Calculated properties

| Crystal | System | Functional | Remark | C_Q (e²qQ/h) of ¹⁷O [MHz] |
|---|---|---|---|---|
| InGaZnO4 (amorphous) | O atom (bonded to 2 In and 1 Ga; 3.11 Å from the defect) at an O vacancy (charge +2; the missing O was bonded to 1 In, 2 Ga and 1 Zn; nearest metals Ga at 2.2 Å, Ga at 2.2 Å, In at 2.3 Å, Zn at 2.7 Å and In at 3.3 Å) | HSE06 on r2SCAN geometries | such values missed their lab check; a learned potential made the glass | 6.10 |